Calculated properties

| compound | symmetry | system | theory | remark | result |
|---|---|---|---|---|---|
| gamma-CuTi | - | - | LDA | - | average DOS within approximately ±0.2 eV of the Fermi level 0.600 states/eV per atom; average v_F 3.855 10⁵ m/s |
| trigonal SnTa | No. 164 | - | BLYP | doubtful | average DOS within approximately ±0.2 eV of the Fermi level 0.642 states/eV per atom |
| trigonal RuHfN2 | No. 156 | - | RPBE | doubtful: the cells may differ in a second way, such as a distortion that only some of them made, so their differences needn't come from the stated change | average DOS within approximately ±0.2 eV of the Fermi level 0.353 states/eV per atom |
| TaNbC | P2/m | - | WC | - | average DOS within approximately ±0.2 eV of the Fermi level 0.312 states/eV per atom |
| tetragonal Zn6WTi | No. 123 | - | PW91 | - | average DOS within approximately ±0.2 eV of the Fermi level 0.348 states/eV per atom |
| hexagonal ordered W0.5Mo0.5N | No. 194 | - | rSCAN | - | average DOS within approximately ±0.2 eV of the Fermi level 0.320 states/eV per atom |
| rhombohedral Ta2NbTi2C5 | No. 160 | biaxially strained by -1% in the (0001) plane | PBE | - | average DOS within approximately ±0.2 eV of the Fermi level 0.301 states/eV per atom; strain energy E_s 4.158 meV atom⁻¹; average of the two in-plane principal stresses (tension taken as positive) -6.154 GPa |
| tetragonal Cu2AlCo | No. 99 | - | PBEsol | - | average DOS within approximately ±0.2 eV of the Fermi level 0.507 states/eV per atom; average v_F 3.655 10⁵ m/s; spin polarization P close to the Fermi level 10.57 %; maximum site-projected spin moment 0.248 μ_B; Drude plasma energy ħω_p averaged over directions 4.432 eV; bare in-plane plasma frequency ω_p,ab 4.716 eV |
| HfZrNbN3 | I4mm | +2% biaxial strain in the (001) plane | r²SCAN | - | average DOS within approximately ±0.2 eV of the Fermi level 0.362 states/eV per atom; strain energy E_s 18.24 meV atom⁻¹; average of the two in-plane principal stresses (tension taken as positive) 12.34 GPa |
| BaNbO3 | Pm-3m | at 20 GPa | PBEsol | - | average DOS within approximately ±0.2 eV of the Fermi level 0.211 states/eV per atom |
| rhombohedral Al3Ru | No. 166 | - | r²SCAN | - | average DOS within approximately ±0.2 eV of the Fermi level 0.410 states/eV per atom; average v_F 8.272 10⁵ m/s |
| hexagonal ordered Ta0.5Nb0.5S2 | No. 187 | (0001) biaxial strain, ε_∥ = +2.4%, ε_⊥ = 0 | TPSS | - | average DOS within approximately ±0.2 eV of the Fermi level 0.909 states/eV per atom |
| hexagonal RuWN2 | No. 194 | - | PBEsol | - | average DOS within approximately ±0.2 eV of the Fermi level 0.715 states/eV per atom |
| orthorhombic ordered TiSi0.5Ge0.5 | No. 47 | - | PBEsol | - | average DOS within approximately ±0.2 eV of the Fermi level 0.621 states/eV per atom |
| orthorhombic Ni2PdCoFe4 | No. 38 | (001) biaxial strain, ε_∥ = +4.5%, ε_⊥ = 0 | PBEsol | - | average DOS within approximately ±0.2 eV of the Fermi level 1.018 states/eV per atom; spin polarization P close to the Fermi level -69.48 %; maximum site-projected spin moment 2.805 μ_B; strain energy E_s 58.53 meV atom⁻¹; average of the two in-plane principal stresses (tension taken as positive) 15.76 GPa |
| monoclinic MoWTaP3 | No. 8 | - | r²SCAN | - | average DOS within approximately ±0.2 eV of the Fermi level 0.483 states/eV per atom |
| orthorhombic SbVCl4I4 | No. 47 | - | LDA | - | average DOS within approximately ±0.2 eV of the Fermi level 0.460 states/eV per atom; spin polarization P close to the Fermi level 44.53 %; maximum site-projected spin moment 0.821 μ_B |
| orthorhombic ordered NiGe0.25Si0.75 | No. 38 | biaxially strained by +1.5% in the (001) plane | PBEsol | - | average DOS within approximately ±0.2 eV of the Fermi level 0.298 states/eV per atom; strain energy E_s 4.759 meV atom⁻¹; average of the two in-plane principal stresses (tension taken as positive) 4.318 GPa |
| Hg2SeTe | P4/mmm | - | PBEsol | - | average DOS within approximately ±0.2 eV of the Fermi level 0.531 states/eV per atom; average v_F 7.061 10⁵ m/s |
| cubic calcium disilicide | No. 225 | - | PBEsol | - | average DOS within approximately ±0.2 eV of the Fermi level 0.436 states/eV per atom; average v_F 6.110 10⁵ m/s; ΔE relative to R-3m 867.5 meV atom⁻¹ |
| monoclinic NiPt2IrSi4 | No. 6 | biaxially strained by +1.5% in the (100) plane | PBE | - | average DOS within approximately ±0.2 eV of the Fermi level 0.278 states/eV per atom; strain energy E_s 6.432 meV atom⁻¹; average of the two in-plane principal stresses (tension taken as positive) 4.705 GPa |
| cubic AgAuMg2 | No. 225 | biaxially strained by -3% in the (111) plane | PBE | - | average DOS within approximately ±0.2 eV of the Fermi level 0.271 states/eV per atom; average v_F 12.57 10⁵ m/s; average of the two in-plane principal stresses (tension taken as positive) -5.301 GPa |
| AuIn3PAs3 | Amm2 | - | PBEsol | - | average DOS within approximately ±0.2 eV of the Fermi level 0.354 states/eV per atom |
| tetragonal Cd6HfCa | No. 123 | uniaxially strained by +0.8% along [100] | RPBE | - | average DOS within approximately ±0.2 eV of the Fermi level 0.587 states/eV per atom |
| L12 Rh3Hf | - | 15 GPa | LDA | - | average DOS within approximately ±0.2 eV of the Fermi level 0.789 states/eV per atom; average v_F 4.732 10⁵ m/s |
| tetragonal W2VGeSi5 | No. 107 | - | PBE | - | average DOS within approximately ±0.2 eV of the Fermi level 0.282 states/eV per atom |
| tetragonal ZrAlCN | No. 123 | biaxially strained by +1.5% in the (001) plane | PBEsol | - | average DOS within approximately ±0.2 eV of the Fermi level 0.251 states/eV per atom; strain energy E_s 7.558 meV atom⁻¹; average of the two in-plane principal stresses (tension taken as positive) 7.236 GPa |
| monoclinic Y2GaBP4 | No. 6 | - | TPSS | - | average DOS within approximately ±0.2 eV of the Fermi level 0.130 states/eV per atom |
| CoCu3 | P4/mmm | - | PBE | - | average DOS within approximately ±0.2 eV of the Fermi level 0.714 states/eV per atom; average v_F 3.774 10⁵ m/s; spin polarization P close to the Fermi level -56.54 %; maximum site-projected spin moment 1.657 μ_B |
| 1T-NbTe2 | P-3m1 | - | LDA | - | average DOS within approximately ±0.2 eV of the Fermi level 0.627 states/eV per atom; average v_F 4.693 10⁵ m/s |
| PdAuSn8 | C222 | +2% biaxial strain in the (001) plane | PBE | doubtful: the k-mesh, or the interpolation on it, may be too coarse | average DOS within approximately ±0.2 eV of the Fermi level 0.488 states/eV per atom |
| TaSe2 | - | sheet | WC | - | average DOS within approximately ±0.2 eV of the Fermi level 0.798 states/eV per atom |